crystal	system	method	remark	result
amorphous SiBCN with 8% H (modelled as Si28B24N54C8H10)	reaction Si-N + NH3 → Si-NH2 + H-N of one molecule with one Si-N bond, at one 1.84 Å bond picked for a low transition state and for a low product, with the attacked Si bonded to 4 N, and the leaving N to 3 Si at angles of 108° and 129° to the bond	PBE0-D3(BJ) on r²SCAN+rVV10 geometries	the glass is a bond-switching model; this glass's gap and easiest reactions may be those of defects	computed band gap Eg at Γ of the pristine host (no molecule present) 4.30 eV; computed zone-center band gap of the supercell with the intact molecule next to the reaction site 4.39 eV; computed band gap Eg at Γ for the transition structure 4.32 eV; computed zone-centre energy gap of the cell at the product geometry 4.41 eV
H2O adsorbed on GaN(0001), with H on three in four of the top Ga atoms	associative (non-dissociative) adsorption at 0.95 nm⁻²	r²SCAN+rVV10	the slab has an unscreened polarization field	surface preparation energy (distortion to the adsorption geometry) 0.17 eV; distortion energy of the adsorbate, E_dist,ads 0.02 eV; E_int between the deformed adsorbate and surface -1.60 eV; nonlocal vdW term of the adsorption energy -0.14 eV; change in zero-point energy upon adsorption 0.10 eV; ω_max of the adsorbate (harmonic) 3680 cm⁻¹
amorphous In-Ga-Zn oxide (In:Ga:Zn = 1:1:4)	Zn atom (bonded to 4 O; 3.90 Å from the defect) at interstitial H (charge -1; as a hydroxyl; nearest metals Zn at 2.2 Å, Zn at 2.7 Å, In at 2.7 Å, Zn at 2.7 Å and Zn at 2.8 Å)	r2SCAN meta-GGA	such values missed their lab check; a learned potential made the glass; it may ionize in a larger cell; metals trap two of the electrons, and in HSE06 such forms are almost never as stable as charge +1	⁶⁷Zn quadrupole coupling constant (C_Q) -13.3 MHz; quadrupole asymmetry parameter η 0.77
non-crystalline SiO2 with 4.1 surface OH groups per square nanometer	MoCl5 adsorbed on a full inhibitor layer of benzotriazole (bound by benzotriazole + OH* → C6H4N3* + H2O; 2.1 per nm²), less one molecule per cell,, lateral cell area: 1.45 nm²	transition-state theory on HSE06-D3(BJ)//r²SCAN+rVV10	not checked against measurements; one patch of a glass that a learned potential made; the reference layer relaxed to a lower form; the slab has a lower form; with estimated vibrations	Arrhenius activation energy of molecular desorption at 400 °C 1.01 eV; base-10 logarithm of the rate constant for desorption of the intact molecule in s⁻¹ at 250 °C 8.2; base-10 logarithm of the rate constant for desorption of the intact molecule in s⁻¹ at 400 °C 10.4; base-10 logarithm of the rate constant for desorption of the intact molecule in s⁻¹ at 550 °C 11.7